Simulation summary

1. WCo$_{2}$Cu (space group I4/mmm): TM near-Fermi-level density of states (DOS, window half-width ≈ 0.2 eV) 0.551 states/eV per atom, ⟨v$_{F}$⟩ 3.943 10⁵ m/s
2. LaYCu$_{2}$Ni$_{2}$ (space group P$\bar{3}$m1): r²SCAN near-Fermi-level density of states (DOS, window half-width ≈ 0.2 eV) 0.643 states/eV per atom
3. SnTe (space group P6$_{3}$/mmc): DFT-LDA near-Fermi-level density of states (DOS, window half-width ≈ 0.2 eV) 0.163 states/eV per atom, ⟨v$_{F}$⟩ 5.979 10⁵ m/s
4. Pt$_{6}$InAl (space group P4/mmm): r²SCAN near-Fermi-level density of states (DOS, window half-width ≈ 0.2 eV) 0.704 states/eV per atom, Hill shear modulus 75.76 GPa, VRH-averaged elastic modulus E 205.0 GPa, elastic stiffness c11 301.1 GPa, elastic stiffness c12 206.7 GPa, elastic stiffness c13 191.4 GPa
5. MoTa$_{2}$Se$_{3}$Te$_{3}$ (space group P3m1): HSE near-Fermi-level density of states (DOS, window half-width ≈ 0.2 eV) 0.385 states/eV per atom
6. Ni3Fe (space group Pmmn), -3% biaxial strain in the (001) plane: AM05 (remark: doubtful: the average over energy may be far from the value at the Fermi level itself, and can even change the other way) near-Fermi-level density of states (DOS, window half-width ≈ 0.2 eV) 0.792 states/eV per atom
7. Hf2VIn (space group P4/mmm), +0.5% biaxial strain in the (001) plane: GGA-PBEsol near-Fermi-level density of states (DOS, window half-width ≈ 0.2 eV) 1.080 states/eV per atom, ⟨v$_{F}$⟩ 2.750 10⁵ m/s, ΔE vs. the undeformed cell 0.294 meV atom⁻¹, direction-averaged in-plane stress σ$_{ip}$ (positive for tension) 0.555 GPa
8. VAu$_{3}$ (space group Pm$\bar{3}$m): r²SCAN+SOC near-Fermi-level density of states (DOS, window half-width ≈ 0.2 eV) 0.770 states/eV per atom, maximum spin magnetic moment on a single atom 2.667 μ_B, largest magnitude of the atomic orbital moment μ$_{L}$ 0.043 μ_B
9. Hf$_{2}$Pd$_{3}$Au$_{4}$ (space group C2/m): HSE near-Fermi-level density of states (DOS, window half-width ≈ 0.2 eV) 0.236 states/eV per atom
10. CrMoN$_{2}$ (space group P4/mmm): DFT-LDA near-Fermi-level density of states (DOS, window half-width ≈ 0.2 eV) 0.757 states/eV per atom, ⟨v$_{F}$⟩ 3.804 10⁵ m/s, spin polarization ratio near the Fermi energy 11.74 %, maximum spin magnetic moment on a single atom 1.890 μ_B
11. CdHfRh$_{4}$Zn$_{2}$ (space group P4/mmm): optB86b-vdW near-Fermi-level density of states (DOS, window half-width ≈ 0.2 eV) 0.381 states/eV per atom
12. MoPt$_{5}$Cu$_{4}$ (space group P4/mmm), (001)-plane biaxial strain: -2%: DFT-LDA near-Fermi-level density of states (DOS, window half-width ≈ 0.2 eV) 0.769 states/eV per atom
13. Hf2FeIr3 (space group Cmmm): r²SCAN near-Fermi-level density of states (DOS, window half-width ≈ 0.2 eV) 0.463 states/eV per atom, spin polarization ratio near the Fermi energy -41.16 %, Hill shear modulus 81.77 GPa, VRH-averaged elastic modulus E 218.9 GPa, maximum spin magnetic moment on a single atom 2.933 μ_B, ν (Hill average) 0.339
14. CoPtNi$_{2}$Si$_{5}$ (space group Imm2), (001)-plane biaxial strain: +4.5%: r²SCAN near-Fermi-level density of states (DOS, window half-width ≈ 0.2 eV) 0.394 states/eV per atom, direction-averaged in-plane stress σ$_{ip}$ (positive for tension) 7.491 GPa
15. RuFe$_{2}$Al$_{3}$ (space group P4/mmm): DFT-LDA near-Fermi-level density of states (DOS, window half-width ≈ 0.2 eV) 1.003 states/eV per atom, spin polarization ratio near the Fermi energy -37.61 %, maximum spin magnetic moment on a single atom 0.633 μ_B
16. HfCrN (space group P4/nmm), uniaxial strain ε = -1% along [001]: r²SCAN+rVV10 near-Fermi-level density of states (DOS, window half-width ≈ 0.2 eV) 0.510 states/eV per atom, ΔE vs. the undeformed cell 1.616 meV atom⁻¹, uniaxial tensile stress (negative in compression) -3.963 GPa